DFT results

Ag4 Mg1 Zn8 (space group Pmm2); r²SCAN; Fermi-level DOS projected onto Ag 4d orbitals (per eV per Ag atom): 0.038; Fermi-level DOS projected onto Zn 3d orbitals (per eV per Zn atom): 0.005
BaSrZn4 (space group Immm); r²SCAN; Fermi-level DOS projected onto Ba 5d orbitals (per eV per Ba atom): 1.11; Fermi-level DOS projected onto Sr 4d orbitals (per eV per Sr atom): 0.88; Fermi-level DOS projected onto Zn 3d orbitals (per eV per Zn atom): 0.005
Y4GaPS2 (space group P2/m); r²SCAN; Fermi-level DOS projected onto Y 4d orbitals (per eV per Y atom): 0.27; Fermi-level DOS projected onto Ga 4s orbitals (per eV per Ga atom): 0.002; Fermi-level DOS projected onto Ga 4p orbitals (per eV per Ga atom): 0.33; Fermi-level DOS projected onto P 3p orbitals (per eV per P atom): 0.064; Fermi-level DOS projected onto S 3p orbitals (per eV per S atom): 0.041
Fe3 Ni2 Rh1 (space group Cmmm); r²SCAN; Fermi-level DOS projected onto Fe 3d orbitals (per eV per Fe atom): 0.91; Fermi-level DOS projected onto Ni 3d orbitals (per eV per Ni atom): 0.51; Fermi-level DOS projected onto Rh 4d orbitals (per eV per Rh atom): 0.66